First-principles data

| Formula | Case | Theory | Remark | Result |
|---|---|---|---|---|
| clean Si(001)-2×1 | band of the scissor of SiH2 bonded to C and Si (one mode per cell) at the reacting site after the step SiH3CH3(g) → SiH2CH3* + H* (at the two atoms of one dimer (bare Si and bare Si)), 2.4 nm² cell | GGA-PBEsol | not checked against measurements; the product may have lower forms | IR band intensity per simulation cell (electric field along the surface normal) 0.0 km/mol |
| hydrogen-terminated germanium (110) with one Ge-H bond per top-layer atom | etch step (*Ge)(*GeH)GeF2 + HF(g) + H2O(g) → (*Ge)GeF3 + *GeH2 + H2O(g) (HF breaking the Ge-Ge chain bond, with H2O as the proton's relay; once the site has reacted with 1 HF), 1.36 nm² supercell | transition-state theory on HSE06-D3(BJ)//r2SCAN+rVV10 | r2SCAN+rVV10 missed its lab check on barriers | log10 k (k in s⁻¹, reaction from the adsorbed state, 25 °C) -17.5; log10 k (k in s⁻¹, reaction from the adsorbed state, 250 °C) -5.2; log10 k (k in s⁻¹, reaction from the adsorbed state, 600 °C) 1.3 |